DFT results

compound	symmetry	functional	bulk modulus B0 [GPa]	experiment
Ca2BO3F	R-3c	B3LYP	54	-
GdSc2ZnN	P4/mmm	HSE	98	-
ZrTeHI	R3m	r2SCAN+D3(BJ)	36	-
LaBiO2	R-3m	MACE-MPA-0 (machine-learned potential)	88	-
CsRbLi2SnO4	P-1	MACE-MPA-0+D3(BJ) (machine-learned potential)	38	-
LaTiNbO6	P-31c	GGA-PBEsol	146	-
In4P2NSb	Pmm2	GGA-PBEsol	66	-
cubic perovskite BaBiO3	-	HSE	124	BaBiO3 (C2/m): bulk modulus 157 GPa (high-pressure X-ray diffraction)
LiLaSe2	R-3m	MACE-MPA-0+D3(BJ) (machine-learned potential)	42	-
ordered K1.5Rb1.5H2Br	C2	HISS	13	-
fluorite-type SnO2	Fm-3m	PET-OMat-S (machine-learned potential)	175	SnO2 (rutile, P42/mnm): bulk modulus 212.31 GPa (298 K, adiabatic, Hill average from single-crystal constants, ultrasonic pulse)
NaHg2AlS4	I-42m	PET-OMat-S (machine-learned potential)	45	-